Simulation summary

Compound & System & Method & Remark & Result \\
\hline
organosilicate glass (SiCOH) with two methyl groups to three Si (modelled as Si27C18O45H54) & reaction Si-O + HF → Si-F + H-O of one molecule with one Si-O bond, at one 1.63 Å bond picked as typical, with the attacked Si bonded to 3 O and 1 C, and the leaving O to 2 Si at an angle of 148° to the bond & transition-state theory on r2SCAN+rVV10 & not checked against measurements; the glass is a bond-switching model; the highest of 2 saddles; no tunnelling or back reaction & base-10 logarithm of the ZPE-inclusive rate prefactor in s⁻¹ at 900 °C 12.8 \\
OSG network (SiCOH) of composition Si$_{32}$C$_{16}$O$_{48}$H$_{32}$ whose bridging units are 25% CH$_{2}$ & reaction Si-C + H2 → Si-H + H-C of one molecule with one Si-C bond, attack on Si bonded to 1 O and 3 C, cleaving one 1.86 Å bond to C that carries 2 H and 2 Si, at 99°, 107° and 132° to that bond, site chosen for low TS energy & transition-state theory on r2SCAN+rVV10 & not checked against measurements; the glass is a bond-switching model; other bonds change too; no tunnelling or back reaction & base-10 logarithm of the ZPE-inclusive rate prefactor in s⁻¹ at 25 °C 12.1; log10 of the first-order rate constant in s⁻¹ at 400 °C for a molecule adjacent to the bond -8.2; log10 per-bond rate (s⁻¹, equilibrated with 1 bar of gas, 400 °C) -13.9; base-10 logarithm of the ZPE-inclusive rate prefactor in s⁻¹ at 400 °C 11.9; log10 of the first-order rate constant in s⁻¹ at 900 °C for a molecule adjacent to the bond 0.2; log10 per-bond rate (s⁻¹, equilibrated with 1 bar of gas, 900 °C) -5.2 \\
hydrogenated amorphous silicon carbide (SiC:H) with 42% H (modelled as Si40C44H60) & reaction Si-H + H2O → Si-OH + H2 of one molecule with one Si-H bond, at one 1.49 Å bond picked for a low transition state, with the attacked Si bonded to H at 1.49, C at 1.86, C at 1.90 and C at 1.92 Å, and the leaving H to 1 Si & transition-state theory on r2SCAN+rVV10 & not checked against measurements; the glass is a bond-switching model; no tunnelling or back reaction & base-10 logarithm of the ZPE-inclusive rate prefactor in s⁻¹ at 900 °C 11.6 \\
hydrogenated amorphous silicon carbonitride (SiCN:H) with 39% H (modelled as Si36N22C28H54) & reaction Si-C + CH3OH → Si-OCH3 + H-C of one molecule with one Si-C bond, at one 1.87 Å bond picked as typical, with the attacked Si bonded to 1 N and 3 C, and the leaving C to 2 H and 2 Si at angles of 105°, 113° and 117° to the bond & transition-state theory on r2SCAN+rVV10 & not checked against measurements; the glass is a bond-switching model; no tunnelling or back reaction & base-10 logarithm of the ZPE-inclusive rate prefactor in s⁻¹ at 900 °C 11.0 \\